Calculated properties

compound & functional & remark & Allen–Feldman thermal conductivity κ$_{AF}$ at T = 100 K [W m⁻¹ K⁻¹] & Allen–Feldman thermal conductivity κ$_{AF}$ at T = 150 K [W m⁻¹ K⁻¹] & Allen–Feldman thermal conductivity κ$_{AF}$ at T = 200 K [W m⁻¹ K⁻¹] & Allen–Feldman thermal conductivity κ$_{AF}$ at T = 250 K [W m⁻¹ K⁻¹] & Allen–Feldman thermal conductivity κ$_{AF}$ at T = 400 K [W m⁻¹ K⁻¹] & Allen–Feldman thermal conductivity κ$_{AF}$ at T = 500 K [W m⁻¹ K⁻¹] \\
\hline
a-GeTeSeS (atomic ratio Ge:Te:Se:S = 40:21:18:21) & r2SCAN+rVV10 & a learned potential made the glass; this method failed its lab check; its conductivities tend to be low & 0.153 & 0.164 & 0.169 & 0.171 & 0.174 & 0.174 \\